DFT results

We ran transition-state theory on r2SCAN+rVV10 (no better than guessing on published processes) on the initial uptake of bis(ethylcyclopentadienyl)ruthenium after the inhibitor butanal (100 Pa; a layer with a one-molecule gap in each cell wherever it stays) on bare Mo(110) versus methylated amorphous SiO2 (a model of SiOCH), with 2.8 Si-CH3 and 1.4 OH per nm² (precursor at 10 Pa) (remark: this method missed its lab check on sticking probabilities; first steps on ideal surfaces, not a film's selectivity; one patch of a glass that a learned potential made; the limits are for a further step that takes 1 s or no time; the slab may have a lower form; this approach missed its lab check on selectivity; uptake on Mo(110) may be too high; uptake on SiOCH may be too high) and found that its lower limit of log10 of the uptake rate on Mo(110) over that on SiOCH (150 °C) is 1.5 and its upper limit of log10 of the uptake rate on Mo(110) over that on SiOCH (150 °C) is 5.5.